Calculated properties

| compound | space group | case | functional | remark | result |
|---|---|---|---|---|---|
| Ba2TiNbO6 | P4/mmm, No. 123 | +2% axial strain in the [100] direction | DFT-PBE | - | Fermi-level density of states 0.221 states/eV per atom; E_strain 3.822 meV atom⁻¹; uniaxial tensile stress (negative in compression) 4.563 GPa |
| PdPtGeSi | Pm, No. 6 | with the lattice vectors of NiPtGeSi | DFT-PBE | - | Fermi-level density of states 0.230 states/eV per atom |
| TaIrAl2 | I-4m2, No. 119 | - | DFT-PBE | - | Fermi-level density of states 0.560 states/eV per atom; ⟨vF⟩ 3.469 10⁵ m/s |
| VRuO4 | Cmmm, No. 65 | -1.2% axial strain in the [001] direction | DFT-PBE | - | Fermi-level density of states 0.600 states/eV per atom; E_strain 1.030 meV atom⁻¹; uniaxial tensile stress (negative in compression) -3.043 GPa |
| MnCoPtNi | Pmmm, No. 47 | - | vdW-DF-C09 | - | Fermi-level density of states 1.010 states/eV per atom; ⟨vF⟩ 2.843 10⁵ m/s; spin polarization P close to the Fermi level 39.79 %; maximum atom-resolved spin moment 2.640 Bohr magnetons |
| Fe3NiN | Pm-3m, No. 221 | external pressure of 1.5 GPa | DFT-PBEsol | - | Fermi-level density of states 1.276 states/eV per atom; spin polarization P close to the Fermi level -28.32 %; maximum atom-resolved spin moment 2.193 Bohr magnetons |
| Zr5CN4 | I4/m, No. 87 | - | AM05 | - | Fermi-level density of states 0.262 states/eV per atom |
| Pb2BiTaO6 | P4/mmm, No. 123 | - | r2SCAN+rVV10 | - | Fermi-level density of states 0.170 states/eV per atom |
| Mn3CoNi2P3 | Amm2, No. 38 | - | DFT-PBE | - | Fermi-level density of states 0.468 states/eV per atom; spin polarization P close to the Fermi level -59.27 %; maximum atom-resolved spin moment 2.568 Bohr magnetons |
| Ag4PdNiSn2 | P-4m2, No. 115 | +4.5% [001]/[110] shear strain | DFT-PBE | doubtful | Fermi-level density of states 0.457 states/eV per atom |
| Fe2Cu2InAl | P-6m2, No. 187 | - | DFT-PBEsol | - | Fermi-level density of states 0.996 states/eV per atom; spin polarization P close to the Fermi level -64.57 %; maximum atom-resolved spin moment 2.370 Bohr magnetons |
| Nb3CrN4 | Imm2, No. 44 | external pressure of 12 GPa | DFT-PBEsol | - | Fermi-level density of states 0.350 states/eV per atom |
| FeIr3Sn4 | R3, No. 146 | biaxially strained by +0.8% in the (0001) plane | RPBE | not the ground state | Fermi-level density of states 0.626 states/eV per atom; spin polarization P close to the Fermi level -58.90 %; maximum atom-resolved spin moment 1.892 Bohr magnetons |
| BAlAsSb | Pmm2 | - | WC | - | Fermi-level density of states 0.051 states/eV per atom |
| LiAuSb | F-43m | - | DFT-PBE | - | Fermi-level density of states 0.435 states/eV per atom; ⟨vF⟩ 7.886 10⁵ m/s |
| TaAlB4 | Pmmm, No. 47 | - | DFT-PBEsol | - | Fermi-level density of states 0.210 states/eV per atom; Hill-averaged shear modulus GH 153.7 GPa; Young's modulus (Voigt–Reuss–Hill average) 382.4 GPa |